DFT results

A Zn atom (bonded to 5 O; 2.72 Å from the defect) at interstitial H (charge -1; as H on metal; nearest metals Zn at 1.7 Å, Zn at 1.9 Å, Zn at 2.1 Å, Ga at 2.7 Å and Zn at 2.7 Å) in low-density a-InGaZnO4 model with ρ = 5.53 g·cm⁻³ was studied in LAK on r2SCAN geometries (remark: such values missed their lab check; a learned potential made the glass; usually not the lowest form at this charge), where its ⁶⁷Zn C_Q equals -20.7 MHz.